Calculated properties

Q: What does HSE06 ΔSCF on r2SCAN+rVV10 geometries give for a C atom (in C6H6N; bonded to H and 2 C; one of 5 alike) of reacted aniline (split into C7H9N (with CH3 from the slab, with no bond to the surface) and H (on O)) on (101)-oriented α-cristobalite SiO2 with 4.9 × 10¹⁴ surface OCH3 groups/cm² (θ = 0.61 nm⁻²) (remark: not checked against measurements; other products may be lower)?
A: The C 1s binding energy shift referenced to the C bonded to H and 2 C in gas-phase C6H5NH2, average of 5 such atoms is -0.84 eV.

Task: estimate the RPBE ΔSCF on r2SCAN+rVV10 geometries result for a C atom (bonded to 3 H and N; one of 8 alike) of intact adsorbed Ti(NMe2)4 on pristine tungsten (110) substrate (θ = 0.88 nm⁻²) (remark: not checked against measurements; at best metastable, as a reacted form is lower; the hole is probably overscreened in this small cell; a charge-transfer final state, so the main line may lie higher).
Answer: core-level C 1s binding-energy shift (relative to C bonded to 3 H and N in gaseous Ti(NMe2)4, a mean over 8 such atoms, after adding the adsorbate-free surface's work function) 0.04 eV

Q: What does r2SCAN ΔSCF on r2SCAN+rVV10 geometries give for a C atom (bonded to H, 2 C and Ru, and to Mo of the surface) of intact adsorbed Ru(EtCp)2 on pristine molybdenum (110) substrate (θ = 0.89 nm⁻²) (remark: not checked against measurements; partly dissociated, with a bond stretched by over 18%)?
A: The ΔEB(C 1s) after adding the work function Φ of the adsorbate-free surface, relative to C bound to H, 2 C and Ru in gaseous (EtCp)2Ru (1.43, 1.43 and 2.18 Å from its non-H neighbors) is -1.06 eV, the initial-state part of the C 1s shift (relative to C bonded to H, 2 C and Ru in gaseous Ru(EtCp)2, 1.43, 1.43 and 2.18 Å from its heavy neighbours, after adding the adsorbate-free surface's work function) is 1.35 eV and the final-state (screening) part of the C 1s shift (relative to C bonded to H, 2 C and Ru in gaseous Ru(EtCp)2, 1.43, 1.43 and 2.18 Å from its heavy neighbours, after adding the adsorbate-free surface's work function) is -2.41 eV.

Task: estimate the HSE06 ΔSCF on r2SCAN+rVV10 geometries result for a C atom (bonded to H, 2 C and Co; one of 5 alike) of intact adsorbed CoCp(CO)2 on bare amorphous InGaZnO4 (coverage 0.86 per nm²) (remark: not checked against measurements; one small patch, and a learned potential made the glass; a bond of the surface opens).
Answer: core-level C 1s binding-energy shift (relative to C bonded to H, 2 C and Co in gaseous CoCp(CO)2) 0.10 eV

Task: estimate the HSE06 ΔSCF on r2SCAN geometries result for carbon at the arsenic position next to selenium at the arsenic position in zinc-blende GaAs (charge 0, atom: C with 4 Ga at 2.02 to 2.06 Å, part of the defect) (remark: such values missed their lab check; one k-point can split like atoms by about 0.3 eV).
Answer: C 1s BE shift referenced to the carbon-on-arsenic defect with charge -1 0.30 eV

Task: estimate the PBEsol ΔSCF on HSE06 geometries result for a C atom (bonded to 1 C at 1.65 Å and 3 Si at 1.88 to 1.95 Å; 1.2 Å from the defect's centre; 1.3 Å into the 4H-SiC from the interface at the Si face (0001) of 4H-SiC) at a regular C-C bond with added 2 H (charge +2; 0.1 Å into the 4H-SiC from the interface at the Si face (0001) of 4H-SiC) in a stack of 4H-SiC/SiO2 heterostructure formed on the polar faces (model no. 4) (remark: atoms' shifts narrowly missed their lab check; one small model of the interface; a bond of the stack has broken; the named bond stays whole, and another breaks).
Answer: XPS binding-energy shift of C 1s from the same atom's defect-free value 1.02 eV, initial-state contribution to the C 1s core-level shift relative to the same atom without the defect 1.07 eV and final-state contribution to the C 1s core-level shift relative to the same atom without the defect -0.05 eV

Q: What does r2SCAN ΔSCF on r2SCAN+rVV10 geometries give for a C atom (bonded to O and 2 C; one of 2 alike) of intact adsorbed acetylacetone (enol) on bare zinc-blende ZnS(110) (θ = 0.82 nm⁻²) (remark: not checked against measurements; less sure, as electrons probably drifted into a level that the hole pulls down)?
A: The C 1s XPS chemical shift vs. C bonded to O and 2 C in gaseous acetylacetone, C–O 1.25 Å, C–C 1.43–1.50 Å is 0.08 eV and the final-state (screening) part of the C 1s shift (relative to C bonded to O and 2 C in gaseous Hacac, C-O 1.25 Å, C-C 1.43 to 1.50 Å) is -1.70 eV.

Task: estimate the HSE06 ΔSCF on r2SCAN+rVV10 geometries result for a C atom (in CH3; bonded to 3 H, and to Si of the surface) of reacted AlMe2Cl (split into CH3AlCl2 (with Cl from the slab, on Cl) and CH3 (on Si)) on Cl/Si0.5Ge0.5(100)-(2×1) with two Cl per dimer, one on each atom (θ = 0.82 nm⁻²) (remark: not checked against measurements; one random arrangement of the alloy; other products may be lower).
Answer: ΔBE(C 1s) vs. C bonded to 3 H and Al in AlMe2Cl(g) -0.92 eV

Task: estimate the PBEsol ΔSCF on r2SCAN+rVV10 geometries result for a C atom (bonded to H, O and 2 C) of intact adsorbed iPrOH on fluorinated wurtzite-phase ZnO(10-10) carrying 11.9 F/nm² (θ = 0.75 nm⁻²) (remark: not checked against measurements; the surface is metastable, as it has a lower form; a bond of the surface opens).
Answer: C 1s binding energy shift with respect to C bonded to H, O and 2 C in the free isopropanol molecule 0.82 eV

Task: estimate the r2SCAN ΔSCF on r2SCAN+rVV10 geometries result for a C atom (bonded to 3 H and Al; C-Al 1.97 Å) of intact adsorbed AlMe2Cl on am-HfO2 with a surface F concentration of 6.7 at./nm² (θ = 0.84 nm⁻²) (remark: not checked against measurements; one small patch, and a learned potential made the glass; the surface is metastable, as it has a lower form).
Answer: ΔBE(C 1s) vs. C bonded to 3 H and Al in AlMe2Cl(g) -1.18 eV, C 1s initial-state shift with respect to C bound to 3 H and Al in the gas-phase AlMe2Cl molecule 0.05 eV and ΔBE_final(C 1s) vs. gas-phase AlMe2Cl, C with 3 H and Al neighbours -1.23 eV

Q: What does PBEsol ΔSCF on r2SCAN+rVV10 geometries give for a C atom (in C9H17N2Zr; bonded to H, 2 C and Zr; one of 5 alike) of reacted ZrCp(NMe2)3 (split into C9H17N2Zr (on Al and N) and C2H6N (on Al)) on bare, unpassivated (10-10) AlN (θ = 0.59 nm⁻²) (remark: not checked against measurements; other products may be lower)?
A: The core-level C 1s binding-energy shift relative to C bonded to H, 2 C and Zr in gaseous ZrCp(NMe2)3 is 0.31 eV.

Task: estimate the HSE06 ΔSCF on r2SCAN+rVV10 geometries result for a C atom (in CH3; bonded to 3 H, and to Ti of the surface; one of 2 alike) of the adsorbed product of the step AlMe2* → AlMe* + Me* (earlier: AlMe3 monomer dissociates at its bond to Me) on clean anatase-TiO2(101) slab (θ = 0.86 nm⁻²) (remark: not checked against measurements; the product may have lower forms).
Answer: C 1s XPS chemical shift vs. gas-phase Al(CH3)3 (its C bonded to 3 H and Al) -1.44 eV

Task: estimate the PBEsol ΔSCF on r2SCAN+rVV10 geometries result for a C atom (bonded to O and 3 C; one of 4 alike) of intact adsorbed Hf(OtBu)4 on pristine ruthenium (0001) substrate (θ = 0.63 nm⁻²) (remark: not checked against measurements).
Answer: core-level C 1s binding-energy shift (relative to C bonded to O and 3 C in gaseous Hf(OtBu)4, after adding the adsorbate-free surface's work function) -0.17 eV

Q: What does HSE06 ΔSCF on r2SCAN+rVV10 geometries give for a C atom (in CH2Ga; bonded to 2 H and Ga, and to Ga of the surface) of the adsorbed product of the step O-GaMe2* → O-Ga(CH2)* + CH4 (earlier: GaMe3 binds at O-H and loses Me as CH4) on hydroxylated β-Ga2O3(010) (5.8 terminal OH/nm², 5.8 bridging OH/nm²) (θ = 0.73 nm⁻²) (remark: not checked against measurements; the product may have lower forms)?
A: The EB(C 1s) − EB(C 1s, C bonded to 3 H and Ga in gas-phase GaMe3) is -1.31 eV.

Task: estimate the HSE06 ΔSCF on r2SCAN geometries result for the nitrogen interstitial next to the nitrogen interstitial in 4H-SiC (4H polytype, charge -2, on the C site with 4 Si at 1.88 to 1.90 Å, atom: C with 2 N at 1.44 Å and 2 Si at 1.82 Å, 1.4 Å from the defect) (remark: such values missed their lab check).
Answer: C 1s binding energy shift with respect to the corresponding site in the pristine bulk 0.40 eV and ΔEB(C 1s) relative to the perfect-crystal C site average 0.37 eV

Q: What does PBEsol ΔSCF on r2SCAN+rVV10 geometries give for a C atom (bonded to H and 2 C, and to 2 Co of the surface; one of 2 alike) of intact adsorbed thiophene on bare Co(0001) (coverage 1.19 per nm²) (remark: not checked against measurements; at best metastable, as a reacted form is lower)?
A: The core-level C 1s binding-energy shift (relative to C bonded to H and 2 C in gaseous thiophene, after adding the adsorbate-free surface's work function) is -0.69 eV.

Task: estimate the r2SCAN ΔSCF on r2SCAN+rVV10 geometries result for a C atom (bonded to O and 3 C) of intact adsorbed tBuOH on pristine rhodium (111) substrate (θ = 1.01 nm⁻²) (remark: not checked against measurements).
Answer: core-level C 1s binding-energy shift (relative to C bonded to O and 3 C in gaseous tBuOH, after adding the adsorbate-free surface's work function) -0.36 eV, initial-state part of the C 1s shift (relative to C bonded to O and 3 C in gaseous tBuOH, after adding the adsorbate-free surface's work function) 1.68 eV and final-state (screening) part of the C 1s shift (relative to C bonded to O and 3 C in gaseous tBuOH, after adding the adsorbate-free surface's work function) -2.04 eV

Q: What does HSE06 ΔSCF on r2SCAN+rVV10 geometries give for a C atom (bonded to H, O and 2 C) of intact adsorbed AlMe2(OiPr) on Si(100)(2×1) with 0.5 ML NH2 and 0.5 ML H paired on each dimer, with NH2 confined to one side of the row (θ = 0.85 nm⁻²) (remark: not checked against measurements)?
A: The ΔEB(C 1s) relative to C bound to H, O and 2 C in the free Me2Al(OiPr) molecule is -1.83 eV.

Q: What does r2SCAN ΔSCF on r2SCAN+rVV10 geometries give for a C atom (bonded to 2 O and C) of intact adsorbed acetic acid on pristine copper (100) substrate (θ = 0.99 nm⁻²) (remark: not checked against measurements)?
A: The EB(C 1s) + Φ(adsorbate-free surface) − EB(C 1s, C bonded to 2 O and C in AcOH gas) is -2.82 eV, the carbon 1s binding energy shift excluding final-state relaxation (measured from C with 2 O and one C as bonded neighbours in AcOH vapour, aligned to the vacuum level by adding the adsorbate-free work function) is 1.42 eV and the final-state contribution ΔE_final to the C 1s BE shift from C bonded to 2 O and C in gaseous AcOH (vacuum-referenced by adding the adsorbate-free surface's work function) is -4.24 eV.

Q: What does r2SCAN ΔSCF give for S on C's site next to a vacancy of C in C (space group Fd-3m) (charge 0, atom: C with 4 C at 1.54 to 1.57 Å, 3.1 Å from the defect) (remark: such values missed their lab check; one k-point can split like atoms by about 0.3 eV)?
A: The C 1s BE shift vs. pristine crystal is 0.13 eV, the initial-state term of ΔEB(C 1s) (defective minus perfect crystal) is 0.22 eV and the core-hole screening component of the carbon 1s XPS chemical shift vs. the defect-free crystal is -0.09 eV.

Q: What does r2SCAN ΔSCF on r2SCAN+rVV10 geometries give for a C atom (bonded to 2 H, N and C; one of 4 alike) of intact adsorbed SiH2(NEt2)2 on clean, distorted cubic TaN(100) surface (θ = 0.65 nm⁻²) (remark: not checked against measurements; the thin slab distorts; the surface is metastable, as it has a lower form; the slab is probably too thin, so it may be 0.4 eV off; the hole is probably overscreened in this small cell)?
A: The core-level C 1s binding-energy shift (relative to C bonded to 2 H, N and C in gaseous SiH2(NEt2)2, after adding the adsorbate-free surface's work function) is -1.05 eV and the final-state (screening) part of the C 1s shift (relative to C bonded to 2 H, N and C in gaseous SiH2(NEt2)2, after adding the adsorbate-free surface's work function) is -1.88 eV.

Task: estimate the PBEsol ΔSCF on r2SCAN+rVV10 geometries result for a C atom (in a molecule with no bond to the surface; bonded to 3 H and C; one of 12 alike) of intact adsorbed Hf(OtBu)4 on β-Si3N4(0001) termination carrying 6.0 NH2 + 6.0 NH per nm² (θ = 0.67 nm⁻²) (remark: not checked against measurements).
Answer: core-level C 1s binding-energy shift (relative to C bonded to 3 H and C in gaseous Hf(OtBu)4) -0.76 eV

Q: What does r2SCAN ΔSCF on r2SCAN+rVV10 geometries give for a C atom (bonded to H, 2 C and Ru; one of 5 alike) of intact adsorbed RuCpEt(CO)2 on OH-terminated m-ZrO2(-111) (4.5 bridging OH nm⁻²) (θ = 0.75 nm⁻²) (remark: not checked against measurements)?
A: The core-level C 1s binding-energy shift (relative to C bonded to H, 2 C and Ru in gaseous RuCpEt(CO)2) is -0.38 eV, the initial-state part of the C 1s shift (relative to C bonded to H, 2 C and Ru in gaseous RuCpEt(CO)2) is 0.49 eV and the final-state (screening) part of the C 1s shift (relative to C bonded to H, 2 C and Ru in gaseous RuCpEt(CO)2) is -0.87 eV.

Task: estimate the r2SCAN ΔSCF on r2SCAN+rVV10 geometries result for a C atom (in C12H31MoN4; bonded to 3 H and N; C-N 1.47 Å) of reacted Mo(NtBu)2(NMe2)2 (turned into C12H31MoN4 (with H from the slab, on O)) on amorphous Al2O3 surface with OH at an areal density of 7.2 nm⁻² (θ = 0.45 nm⁻²) (remark: not checked against measurements; one small patch, and a learned potential made the glass; the surface is metastable, as it has a lower form; other products may be lower).
Answer: C 1s core-level shift (CLS) vs. C bonded to 3 H and N in gas-phase Mo(NtBu)2(NMe2)2 0.79 eV, initial-state part of the C 1s shift (relative to C bonded to 3 H and N in gaseous Mo(NtBu)2(NMe2)2) 1.38 eV and final-state (screening) part of the C 1s shift (relative to C bonded to 3 H and N in gaseous Mo(NtBu)2(NMe2)2) -0.59 eV